Simulation summary

The (100) surface of AuAg2In [I-4m2] (8.3 Å film) was studied in HISS (remark: doubtful: it includes the strain energy of another functional's geometry), where its surface energy equals 0.87 J/m2.